| compound | symmetry | case | functional | remark | result |
|---|---|---|---|---|---|
| CuLi4NBrCl | No. 44 | (010)-plane biaxial strain: +1%, cell clamped out of plane | r²SCAN | - | lowest optical-branch frequency at the BZ center (negative for an imaginary mode) 85.61 1/cm; average high-frequency dielectric constant 3.989; direction-averaged n(0) 1.997 |
| BiAuOSe | No. 67 | - | SCAN | doubtful: it includes the strain energy of another functional's geometry | ΔEf -0.6 eV atom⁻¹ |
| Pd2ScY | No. 225 | - | HSE06 | - | V/N 20 Å³ per atom |
| LaCaSi2 | No. 63 | - | HISS | - | V/N 25 Å³ per atom |